DFT results

Calculations on the complex formed by Ta replacing Zr and Si replacing Zr in m-ZrO2 (charge +1, C1 symmetry, local vibrational mode: the highest of 2, mainly a stretch of O-Si) with DFT-r2SCAN (remark: its lab check passed, but had no case like this) yield a harmonic wavenumber of 941 cm-1, a harmonic wavenumber (³⁰Si in place of ²⁸Si at the defect's Si) of 935 cm-1 and a harmonic wavenumber (¹⁸O in place of ¹⁶O at an O 1.64 Å from the defect's Si) of 904 cm-1. Calculations on SiI3CH3(ads) → CH3(ads) + SiI3(ads) on C54-TiSi2(131), Si/Ti-terminated, Miller indices referred to axes a < b < c with harmonic transition-state theory on rev-vdW-DF2 (remark: this method missed its lab check on barriers; an adsorbate has partly split; it probably has a faster way to split; only an estimate, as no saddle converged) yield a log10 of the forward rate constant in s⁻¹ (200 °C) of 6.0, a log10 of the forward rate constant in s⁻¹ (300 °C) of 7.2 and a log10 of the forward rate constant in s⁻¹ (400 °C) of 8.0. Calculations on Sc on Si's site next to vanadium (V, which isn't a vacancy) on Si's site in 4H-SiC (P63mc) (on the quasi-cubic site of Si and the quasi-cubic site of Si, net spin 0 μB at charge 0 and 1 μB at charge -1, in a metastable form at charge 0) with DFT-r2SCAN yield a mass-weighted displacement ΔQ between the charge states (0/-1) of 0.57 amu^½ Å and a largest displacement of an atom between the charge states (0/-1) of 0.06 Å. Calculations on inward diffusion of N at the Al/Ni-terminated NiAl(110) surface (the most weakly bound atom of an adsorbed layer of 5.7 N atoms/nm² (4 per cell), with the others left on the surface, from its most stable site up to 2.15 Å deep to that 2.15 to 4.3 Å deep) with BEEF-vdW on rescaled rev-vdW-DF2 geometries (remark: not checked against measurements) yield an overall barrier (without zero-point energy) of 0.09 eV.